First-principles data

Cl6InKTiTl [R3, No. 146] by PBEsol → alloy formation enthalpy from the R-3 parent compounds Tl2InTiCl6 and K2InTiCl6 0.820 meV/atom, Poisson's ratio νH in the Hill approximation 0.386, polycrystalline longitudinal elastic wave velocity vl 2.471 km/s, transverse sound velocity vt of the polycrystalline aggregate 1.065 km/s, θD^el 117.2 K